Task: estimate the hybrid DFT (HSE06) result for a slab cut parallel to the (0001) plane of Mg3YSc3 (approximately 13 Å thick, indexed in the ordered unit cell, with Cd on the outermost Mg sites) (remark: doubtful: this k-mesh is coarse for a metal).
Answer: electron work function 3.85 eV

Task: estimate the DFT-PBEsol result for an As atom occupying a S lattice site (AsS) (next to 3 Re) in rhombohedral Re3SnS4Te4 [R3m] (sublattice concentration 1/16).
Answer: energy of substitution 1.02 eV

Q: What does DFT-PBEsol give for orthorhombic HfZrGe2O8 [Imm2]?
A: The average volume per atom is 11.1 Å^3/atom.

Q: What does hybrid DFT (HSE06) give for the monoclinic Ba2SrAl2As4(0 1 0) surface [C2/m] (6.2 Å thick film)?
A: The CBM depth below vacuum is 2.68 eV.

Task: estimate the HSE12 result for the tetragonal V7Ru(1 0 0) surface [I4/mmm] (8.4 Å thick film).
Answer: electron work function 4.87 eV

Task: estimate the DFT-PBEsol result for the (100) surface of Li2ZnSiS4 [I-4] (13.8 Å film).
Answer: E_vac − E_VBM 6.34 eV

Q: What does DFT (LDA) give for the orthorhombic ZrAgAl(0 0 1) surface [Cmcm] (10.8 Å thick film) (remark: doubtful: it includes the strain energy of another functional's geometry)?
A: The surface formation energy is 1.76 J m-2.

Q: What does DFT (LDA) give for a neutral Y-on-Al antisite in YZn2Al2 [I4/mmm] (25-atom cell)?
A: The density of states within about 0.4 eV of the Fermi energy is 0.376 states/eV per atom.

Task: estimate the r²SCAN+D3(BJ)+SOC result for a vanadium atom occupying a Zr lattice site in 1T-zirconium(IV) telluride (sublattice concentration 1/9).
Answer: density of states within about 0.4 eV of the Fermi energy 0.317 states/eV per atom, net magnetic moment of the simulation cell (spin only) 2.116 μB, largest local spin magnetic moment μ_spin 2.123 μB and magnitude of the largest atomic orbital magnetic moment 0.086 μB

Q: What does r²SCAN+rVV10 give for Lu substituting for La in LiLa2FeO6 [R-3] (1 in 8) (remark: not the ground state)?
A: The net magnetic moment of the simulation cell (spin only) is 12 μB and the largest local spin magnetic moment μ_spin is 2.441 μB.

Task: estimate the HISS result for a slab cut parallel to the (110) plane of Sr2Au2Bi (film thickness ~14 Å, plane indexed on the ordered lattice).
Answer: density of states within about 0.2 eV of the Fermi energy 0.239 states/eV per atom

Task: estimate the HSE12s result for the orthorhombic TaIr(0 0 1) surface [Pmma] (9.6 Å thick film).
Answer: calculated energy band gap 0.00 eV

Q: What does r²SCAN+rVV10 give for a freestanding sheet of monoclinic AuTlBr4 [C2/m] (3L)?
A: The average nearest-neighbor distance ⟨dNN⟩ is 2.606 Å, the thickness t measured between outermost atomic centres is 16.34 Å and the mean interlayer distance is 6.427 Å.

Q: What does PET-OMAD-S (machine-learned potential) give for the trigonal SrYPt2P2(11-20) surface [P-3m1] (8.2 Å thick film)?
A: The surface formation energy is 1.33 J m-2.

Q: What does r²SCAN+D3(BJ) give for a sheet of HfSn2S3Se3 [R3] (1 layer)?
A: The formation energy is -0.78 eV per atom.

Q: What does DFT-PBEsol give for tetragonal RuPt8 [I4/mmm]?
A: The lowest q = 0 optical phonon frequency ν_opt (minus sign if imaginary) is 98.92 1/cm.